Calculated properties

GaN, (B_Ga + Be_i) complex, charge +1, spin 1/2, about Cs symmetry, nucleus: N with 1 B at 1.64 Å, 1 Be at 1.80 Å and 3 Ga at 2.04 to 2.11 Å, 1.64 Å from the atom with the most spin, mean of 2 alike
functional: HSE
remark: this charge is never the stable one
isotropic ¹⁴N hyperfine coupling a: 16.4 MHz
axial ¹⁴N hyperfine coupling b (A∥ = a + 2b): 2.93 MHz
quadrupole coupling eQVzz/h of ¹⁴N: 1.38 MHz
field-gradient asymmetry η: 0.60
net spin on the atom (in its Voronoi cell): 0.056 electrons
net s spin on the atom (in its PAW sphere): 0.005 electrons

AlN, (B_Al + B_Al) complex, charge +1, spin 1/2, about C1 symmetry, nucleus: N with 4 Al at 1.87 to 1.90 Å, 2.92 Å from the atom with the most spin
functional: DD-PBE0 on HSE06 geometries
isotropic ¹⁴N hyperfine coupling a: 1.95 MHz
axial ¹⁴N hyperfine coupling b (A∥ = a + 2b): 1.58 MHz
quadrupole coupling eQVzz/h of ¹⁴N: 0.09 MHz
net spin on the atom (in its Voronoi cell): 0.025 electrons

h-BN, (Al_B + B_N) complex, at the measured lattice, charge +1, spin 1/2, about Cs symmetry, nucleus: N with 3 B at 1.45 to 1.47 Å, 2.41 Å from the atom with the most spin, mean of 2 alike
functional: HSE
isotropic ¹⁴N hyperfine coupling a: 2.05 MHz
axial ¹⁴N hyperfine coupling b (A∥ = a + 2b): 1.78 MHz
quadrupole coupling eQVzz/h of ¹⁴N: -0.40 MHz
field-gradient asymmetry η: 0.76
net spin on the atom (in its Voronoi cell): 0.029 electrons
net s spin on the atom (in its PAW sphere): 0.001 electrons